First-principles data

reaction Ru(C2H5)Cp(CO)2* → Ru(CH3CH)Cp(CO)2* + H* on Ru(10-15) precovered with 8.9 O per nm², cell cross-section 1.69 nm^2 by RPBE//rev-vdW-DF2 (remark: the layer has a lower arrangement that the search missed; the layer rearranges into a higher form than its reference, and a lower one may exist; the search may have missed a lower arrangement of the layer; it binds differently on the clean surface) -> ΔEa,app (covered − clean), with gas-phase reference states 1.40 eV